{"compound": "MoO3", "space_group": "Pm", "system": "orbitals: Mo O", "method": "r2SCAN+rVV10", "Mo-s character of the states at the Fermi energy in an isolated layer [%]": 0.0, "Mo d contribution to the monolayer DOS at the Fermi level [%]": 36, "O-s character of the states at the Fermi energy in an isolated layer [%]": 0.0, "O p contribution to the monolayer DOS at the Fermi level [%]": 63}